Task: estimate the DFT (r2SCAN) result for the (100) surface of NdNi2Sb2 in Pnma.
Answer: r2SCAN molecular adsorption energy of CH4 -0.24 eV

Task: estimate the DFT (r2SCAN) result for the (10-12) face of ThRhP in P63/mmc, no. 194.
Answer: r2SCAN molecular adsorption energy of CH4 -0.25 eV

Q: What does DFT (r2SCAN) give for the (010) face of PrPt in Cmcm, no. 63?
A: The r2SCAN molecular adsorption energy of CH4 is -0.16 eV.

Task: estimate the DFT (r2SCAN) result for the (11-21) face of ScRhP in P-62m, no. 189.
Answer: r2SCAN molecular adsorption energy of CH4 -0.33 eV and final-state energy for CH4 dissociation onto adjacent sites (r2SCAN) 0.12 eV

Q: What does DFT (r2SCAN) give for the (10-10) face of ThPd2Al3 in P6/mmm, no. 191?
A: The r2SCAN molecular adsorption energy of CH4 is -0.18 eV and the final-state energy for CH4 dissociation onto adjacent sites (r2SCAN) is -0.40 eV.